DFT results

Crystal & Symmetry & Functional & Total energy with respect to the Pmn21 structure [meV atom⁻¹] \\
\hline
GaAlN2 & P3m1 & GGA-PBEsol & 2.89 \\